compound; symmetry; case; method; result
CrRh₂Se₄; No. 2; -; vdW-DF; "electronic DOS in a window of about ±0.4 eV centered on the Fermi energy 0.438 states/eV per atom; maximum spin magnetic moment on a single atom 3.339 Bohr magnetons"
SiO₂; No. 15; vanadium-for-Si substitution (site 2 of 2), 1 in 18; MS1; "total spin moment per cell 1 Bohr magnetons; maximum spin magnetic moment on a single atom 0.940 Bohr magnetons"
Cu3Au-type Ni₃Sn; -; -; MVS; electronic DOS in a window of about ±0.4 eV centered on the Fermi energy 0.837 states/eV per atom
Pd₃Ni₃In₁₄; No. 160; point defect Pt_Ni, 1 in 6; DFT-HSE06; electronic DOS in a window of about ±0.4 eV centered on the Fermi energy 0.202 states/eV per atom